Simulation summary

Q: What does HSE give for AuScSe2 (R-3m, rhombohedral)?
A: The crystallographic density Dx is 6.282 g/cm3, the mean nearest-neighbour distance is 2.484 Å, the a-axis lattice constant is 3.989 Å, the c-axis length is 23.01 Å and the average of the 4 shortest interatomic distances from the Se site is 2.634 Å.

Task: estimate the MACE-MPA-0 (machine-learned potential) result for Sn2Sb2Te3Se2 (Cm, monoclinic).
Answer: V/N 32.9 Å³ per atom

Task: estimate the GGA-PBEsol result for Ga4InAs5 (I-4m2, tetragonal) (remark: without LO-TO splitting).
Answer: highest-frequency Γ mode without LO–TO splitting 268 cm-1

Q: What does r²SCAN give for Zn2GeSiSb2As2 (C2, monoclinic)?
A: The crystallographic density Dx is 5.206 g/cm3, the mean nearest-neighbour distance is 2.476 Å, the a-axis lattice constant is 8.288 Å, the unit-cell edge length b is 11.58 Å, the c-axis length is 5.843 Å and the ∠(a, c) of the conventional cell is 134.7 °.

Task: estimate the HSE result for Au5Ba (F-43m, cubic).
Answer: enthalpy of formation -0.37 eV per atom

Q: What does r2SCAN+D3(BJ) give for ZrSr4Ba2O8 (I4/mmm, tetragonal)?
A: The direction-averaged optical dielectric constant is 3.498, the zero-frequency electronic refractive index (directional average) is 1.870 and the signed birefringence (nε − nω) is -0.001.

Task: estimate the mBEEF result for Fe2YGeSi (I4mm, tetragonal) ((001) plane strained biaxially by +1.5%) (remark: doubtful: it relaxed to a cell whose proportions differ from the given one's by over 8%).
Answer: density of states N(E) averaged over approximately EF ± 0.2 eV 0.308 states/eV per atom, spin polarization near the Fermi level 4.11 %, maximum site-projected spin moment 2.615 Bohr magnetons, energy difference ΔE with respect to the unstrained lattice 4.166 meV per atom and avg. in-plane stress (+ = tension) 3.104 GPa

Task: estimate the HSEsol result for Zr2VW (R-3m).
Answer: total magnetic moment per atom 0.00 Bohr magnetons per atom

Task: estimate the PET-OMAD-S (machine-learned potential) result for Rh2NbTi5 (P-4m2, tetragonal) (remark: without LO-TO splitting).
Answer: highest-frequency Γ mode without LO–TO splitting 289 cm-1

Task: estimate the PET-OMAD-S (machine-learned potential) result for Hg4Mg2Se3S3 (P1, triclinic).
Answer: shear modulus (VRH average) 14.04 GPa, E_Hill 38.67 GPa, highest Γ-point phonon frequency of the simulation cell 346.3 cm-1, mixing energy relative to MgHg2S3 and MgHg2Se3 in the Cmc21 structure -5.724 meV per atom, polycrystalline Poisson's ratio ν (Hill average) 0.377 and speed of sound (longitudinal, polycrystalline) 3.361 km/s

Q: What does DFT-LDA give for Au3Zn2 (C2/m)?
A: The density of states N(E) averaged over approximately EF ± 0.4 eV is 0.247 states/eV per atom.

Task: estimate the vdW-DF-cx result for GaFe (P6/mmm, hexagonal).
Answer: density of states N(E) averaged over approximately EF ± 0.2 eV 0.544 states/eV per atom, spin polarization near the Fermi level -17.51 % and maximum site-projected spin moment 1.810 Bohr magnetons